Simulation summary

| Formula | Space group | System | Functional | Result |
|---|---|---|---|---|
| BaZnP | - | (010) thin film, about 12 Å thick (on the ordered crystal's own axes), with Cu for the outermost Zn | HSE06 | calculated lowest direct bandgap 0.965 eV |
| LaRh6Ge4 | P-6m2 | neutral N interstitial, 33-atom cell | HISS | density of electronic states g(E) within roughly 0.4 eV on either side of the Fermi level 0.274 states/eV per atom |
| MgIn2Ru3Co6C3 | C2/m, #12 | - | HISS | calculated electronic band gap 0.00 eV |
| Fr3As | P63/mmc, #194 | (0001) surface plane, 5.7 Å film | HISS | calculated electronic band gap 0.24 eV |